Computed values

ωB97M-V/SMD//B3LYP-D4 gives splitting of SiF₃–CH₃ (a cluster mimicking low-k organosilica) at the Si–C bond by OH⁻ under aqueous conditions (no further explicit waters, etchant at 1 mol/L, associative path) (remark: this method missed its lab check; with so few waters the separated reactants lie too high, so the etchant seems too reactive) a ΔG‡(25 °C, largest rise from reactants or any earlier minimum) of 152.4 kJ/mol, a log10 of the Eyring rate constant per bond (s⁻¹) at 25 °C and 1 M etchant of -13.9 and a dilute-limit log k at 25 °C (k = second-order Eyring rate constant per bond in M⁻¹ s⁻¹) of 3.6.
PBE0-D3(BJ)//ωB97X-D3(BJ) gives PbOF → PbF + O (gas phase) (remark: not checked against measurements) a BDE at 0 K of 2.70 eV.
RPBE gives a single Ir adatom at an A-type step on Ir(111) with Al in every other edge site (remark: the same calculation in r2SCAN+rVV10 missed its lab check on metal adatoms; the adatom is metastable, as it's lower once it enters or rearranges the surface; the added element's arrangement is assumed) an atomic adsorption energy at the ascending step edge, relative to the free atom (negative if bound) of -6.224 eV.
RPBE//rev-vdW-DF2 gives Ti(C₂H₄)(CH₃)Cl₂(ads) → Ti(CH₃)Cl₂(ads) + C₂H₄(ads) on γ-TiAl(110) with Al termination (remark: this method puts whole depositions too far uphill; may include the slab's own magnetism) a reaction energy with each species adsorbed separately of 0.57 eV.
PBEsol + non-self-consistent spin-orbit coupling on rescaled r2SCAN geometries gives a free-standing 1.21 nm diameter [110] nanowire of IrAl (Pm-3m) (36 atoms per repeat, as Al18Ir18, 300 K, current along the wire) (remark: not checked against measurements; functionals differ widely on its moments) a conductance in the ballistic limit of 6.51 G₀, a G_ballistic/A of 0.443 ×10¹⁵ S/m², a ballistic conductance per area normalized to the bulk value of 1.45 and a conductivity normalised by its bulk value at the same constant τ of 0.498.
r2SCAN+rVV10 gives one cobalt atom on an unsupported, defect-free monolayer of 1T-PtSe₂ (at its landing site) a net atomic charge of Co from Bader analysis of 0.53 e, a minimum Co–Se distance of 2.40 angstrom and a minimum Co–Pt distance of 2.64 angstrom.
optB88-vdW//rev-vdW-DF2 predicts that the reaction Ru(tmm)(CO)3* → Ru(CH2C(CH)CH2)(CO)3* + H* on Ru(0001) (tmm: trimethylenemethane) (remark: this method puts whole depositions too far uphill; a ligand is bound by another atom than usual) has a reaction energy with each species adsorbed separately of -0.76 eV.
ωB97M-V//ωB97X-D3(BJ) (ωB97X-V for some structures) gives the gas-phase oxidative addition MoCp(CO)(NO) + CH3OH → MoH(CH3O)Cp(CO)(NO) a transmission coefficient κ (Eckart tunneling, highest TS, 100 °C) of 0.88, a transmission coefficient κ (Eckart tunneling, highest TS, 200 °C) of 0.87, a transmission coefficient κ (Eckart tunneling, highest TS, 300 °C) of 0.87 and a transmission coefficient κ (Eckart tunneling, highest TS, 400 °C) of 0.87.
transition-state theory on rev-vdW-DF2//r2SCAN+rVV10 predicts that the reaction OctSH → SH* + C8H17* (OctSH = 1-octanethiol) on bare Cu(111) (1.48 nm² cell, gas at 10 Pa) (remark: this method missed its lab check on sticking probabilities; with estimated vibrations) has a decadic logarithm of the rate coefficient in s⁻¹ for reaction out of the adsorbed state at 250 °C of 3.4.
r2SCAN ΔSCF on r2SCAN+rVV10 geometries gives an O atom (in O4Ru; bonded to Ru, and to Si of the surface) of reacted RuO4 (turned into CH3O4Ru (with CH3 from the slab, on Si)) on α-cristobalite SiO₂(101) with OSiMe3 and OH coverages of 2.4 and 2.4 nm⁻² (adsorbed at an areal density of 0.61/nm²) (remark: not checked against measurements; one of several forms of this termination; other products may be lower) an O 1s binding energy shift relative to O bonded to Ru in gas-phase RuO₄ of -2.87 eV, an initial-state component of the O 1s binding energy shift with respect to O bound to Ru in gaseous RuO₄ of -2.24 eV and a final-state contribution to the O 1s core-level shift relative to O bonded to Ru in gas-phase RuO₄ of -0.63 eV.
HISS + transition-state theory with a kT/h prefactor gives an As_2O≡Ga• centre near the interface of Al₂O₃ on Ga-terminated GaAs(001) (0.8 Å into the GaAs from interface 1, the upper cation-terminated (001) face of GaAs against Al2O3, total charge 0, reaction: Ga• + H2O → Ga-OH + H) (remark: one path at one site in one model; the released atom ends up bonded, not free; an end point may not be fully relaxed; more than one step, with one saddle converged; not checked against measurements) a log10(k_f/s⁻¹) with zero-point energy correction at 125 °C of 2.4 and a log10(k_f/s⁻¹) with zero-point energy correction at 400 °C of 6.9.
r2SCAN meta-GGA predicts that an In atom (with a share of the trapped electrons; neighbours O at 2.11, 2.14, 2.24, 2.29 and 2.31 Å; nearest metal In at 2.88 Å; 1.91 Å from the defect) at an O vacancy (charge 0; the missing O was bonded to 3 In; nearest metals In at 1.3 Å, In at 1.9 Å, In at 2.5 Å, In at 3.6 Å and In at 3.6 Å) in amorphous oxide with a metal composition of In:Ga:Zn = 10:1:1 (remark: not checked against measurements; a learned potential made the glass; includes a lasting rearrangement of the glass; with the core hole its sign may differ) has an initial-state chemical shift of the In 1s binding energy from its mean in the defect-free film of 0.12 eV and an In 1s binding energy shift without final-state effects, relative to the same atom in the absence of the defect of 0.74 eV.